First-principles data

crystal, space group, system, functional, result
Zr2Cu2SnSiP2, P-4m2, -, PET-MAD-S 1.6 (machine-learned potential), shear modulus (Hill average) 74.66 GPa; Young's modulus (Hill average) 186.9 GPa; elastic constant C11 232.7 GPa; elastic constant C12 89.59 GPa; elastic constant C13 76.99 GPa; elastic constant C33 186.3 GPa
ZrSnO4, P-4m2, 1 + 1 superlattice, PET-MAD-S 1.6 (machine-learned potential), volume 11.4 Å³ per atom
PbAt2, -, "sheet, two layers, turned 180°, At over Pb", rVV10, theoretical smallest direct gap 1.764 eV
PbZnSbF, P4/nmm, -, r²SCAN, density of states within about 0.4 eV of the Fermi level 0.140 states/eV per atom